DFT results

The oxygen vacancy (VO) in ordered Hf₀.₅Zr₀.₅O₂ [#7] (polar orthorhombic phase, Hf and Zr in alternate (001) planes, charge -1, spin 1/2, on the O site with 2 Hf and 2 Zr at a mean 2.19 Å, about C1 symmetry, nucleus: Zr with 6 O at 2.10 to 2.26 Å, 3.33 Å from the atom with the most spin) was studied in HSE (remark: not checked against measurements), where its quadrupole coupling eQVzz/h of ⁹¹Zr equals -35.2 MHz and its field-gradient asymmetry η equals 0.37.
A fluorine dopant on an oxygen site (FO) in monoclinic zirconium(IV) oxide [#14] (charge 0, spin 1/2, on the O site with 3 Zr at a mean 2.09 Å, about C1 symmetry, nucleus: Zr with 7 O at 2.06 to 2.29 Å, 5.73 Å from the atom with the most spin) was studied in DD-PBE0 on HSE06 geometries (remark: not checked against measurements), where its quadrupole coupling eQVzz/h of ⁹¹Zr equals -24.3 MHz.